Simulation summary

* ZnInGaO4 (indium gallium zinc oxide) in R3m, point defect As_Zn, ordered model, charge +3, no free-carrier scattering, 1e20 defects/cm³, averaged over directions: HSE06 (partly with r2SCAN force constants) + T-matrix and Boltzmann transport (remark: the same calculation in r2SCAN missed its lab check on dopants that give free carriers; the defect's scattering is probably a little low; the real, disordered material conducts heat much less well; probably a little high, from the phonon mesh) reduction in lattice thermal conductivity at room temperature 32 %, increase in inverse thermal conductivity at room temperature 19 m K/kW
* gas-phase dissociative electron attachment e⁻ + nPrOH → CH3CH2CH2O⁻ + H, parent molecule: 1-propanol: B2GP-PLYP-D3(BJ)//ωB97X-D3(BJ) (remark: not checked against measurements) minimum energy thermochemically required for the reaction at 0 K 2.64 eV
* gas-phase reaction SiCl3(CH2CH2CH3) + cyclo[CH2SiH2CH2SiH2] → SiCl2(CH2CH2CH3)(CH2SiH2CH2SiH2Cl), second reactant: a molecular model of a carbosilane ring of two Si; surface modeled: a low-k organosilicate: PBE0-D3(BJ)//ωB97X-D3(BJ) (remark: not checked against measurements) ΔH_rxn at 298 K -105.7 kJ/mol
* O-precovered W(110) (θ = 0.5 ML, threefold hollows, 2×1 structure), reaction BuSH → SBu* + H* (by S-H scission, on the surface's metal atoms; BuSH = butanethiol), 1.13 nm² cell: rev-vdW-DF2//r2SCAN+rVV10 (remark: r2SCAN+rVV10 missed its lab check on barriers) activation energy from the adsorbed state 0.34 eV, saddle-point energy relative to the isolated reactants -0.89 eV
* the reaction CHCHCHC* + O* → CCHCHC* + OH* on Rh(211): harmonic transition-state theory on r2SCAN+rVV10//rev-vdW-DF2 (remark: the same calculation in rev-vdW-DF2 missed its lab check on barriers; the slab's lower magnetic state isn't used) log10 of the forward rate coefficient in s⁻¹ per surface site at 200 °C, for unit coverages of the reactants 2.0, log10 of the forward rate coefficient in s⁻¹ per surface site at 300 °C, for unit coverages of the reactants 4.0, log10 of the forward rate coefficient in s⁻¹ per surface site at 400 °C, for unit coverages of the reactants 5.3, log10 of the backward rate constant in site⁻¹ s⁻¹ at 300 °C and unit coverages 0.7
* gas-phase reaction Zn(C2H5)F → Zn(C2H5) + F: ωB97M-V//PBE0-D3(BJ) (remark: not checked against measurements) enthalpy of reaction at 298 K 532.9 kJ/mol
* zircon (ZrSiO4), point defect Ti_Zr: r2SCAN with HSE06 band edges (remark: this method missed its lab check) most positive stable charge state 0.00 e
* YF3 (bulk) in Pnma, etch reaction YF3(s) + 3 C2H6(g) → Y(C2H5)3(g) + 3 HF(g): RPBE//r2SCAN+rVV10 (remark: only r2SCAN+rVV10 has a lab check's verdict) energy of the overall reaction per atom removed 10.89 eV
* ordered Hf0.5Zr0.5O2 in Pc, point defect Ge_Hf, polar orthorhombic phase, Hf and Zr in alternate (001) planes, charge -1, spin 1/2, about C1 symmetry, nucleus: O with 1 Ge at 1.93 Å, 1 Hf at 2.07 Å and 1 Zr at 2.19 Å, 1.93 Å from the atom with the most spin: r2SCAN on HSE06 geometries (remark: this charge is never the stable one; in a test radical the isotropic part was over 25% off the all-electron value) ¹⁷O isotropic hyperfine coupling constant -54.0 MHz, uniaxial hyperfine constant b of the oxygen-17 nucleus (A∥ = a + 2b) -11.6 MHz
* gas-phase reaction HfF(OH)3 → HfF(OH)2 + OH: a collision-limit estimate on ωB97M(2)//PBE0-D3(BJ) (remark: not checked against measurements) log10 k∞ (s⁻¹), upper bound, 200 °C -42.2, log10 k∞ (s⁻¹), upper bound, 300 °C -31.9, log10 k∞ (s⁻¹), upper bound, 400 °C -24.7
* gaseous WO(OMe), name: methoxooxotungsten: ωB97M-V//ωB97X-D3(BJ) (remark: a ground state's spin is unsure) energy of the relaxed cation relative to the cation at the neutral geometry -0.77 eV, energy of the relaxed anion relative to the anion at the neutral geometry -0.06 eV
* freestanding (001)-oriented monoclinic ZrO2 (P21/c) thin film with a thickness of 8 cation layers, bare: r2SCAN+rVV10 (remark: the same calculation in HSE06 missed its lab check; the k-mesh can miss a band edge) depth of the bulk valence band maximum below the average of the two surface vacuum levels 7.60 eV